With DD-PBE0 on HSE06 geometries, we obtain for B on Si's site next to interstitial Ni in diamond cubic Si (space group Fd-3m) (charge 0, spin 1/2, about Cs symmetry, nucleus: Si with 4 Si at 2.35 to 2.38 Å, 4.4 Å from the atom with the most spin, mean of 2 alike) (remark: another electronic state than HSE06's; the isotropic part lacks core polarization) a ²⁹Si a_iso of 1.66 MHz and an anisotropic ²⁹Si hyperfine constant b (A∥ = a + 2b) of 0.19 MHz.

With PBEsol on HSE06 geometries, we obtain for Ga on Si's site next to interstitial H in 4H-SiC (space group P63mc) (4H polytype, charge -1, spin 1/2, on the quasi-cubic site of Si, about Cs symmetry, nucleus: Si with 4 C at 1.89 to 1.91 Å and 1 H at 2.00 Å, 2.0 Å from the atom with the most spin) (remark: this charge is never the stable one; the isotropic part lacks core polarization) a ²⁹Si a_iso of -43.7 MHz and an anisotropic ²⁹Si hyperfine constant b (A∥ = a + 2b) of 0.17 MHz.